DFT results

amorphous InGaZnO4, Zn atom (bonded to 4 O and 1 H; to 4 O without the defect; 1.99 Å from the defect) at interstitial H (charge -1; as H on metal; nearest metals In at 1.8 Å, Zn at 2.0 Å, Ga at 2.9 Å, Ga at 3.0 Å and Ga at 3.2 Å) / LAK on r²SCAN geometries (remark: such values missed their lab check; a learned potential made the glass; usually not the lowest form at this charge; includes a lasting rearrangement of the glass) / ⁶⁷Zn NQCC (C_Q): 22.1 MHz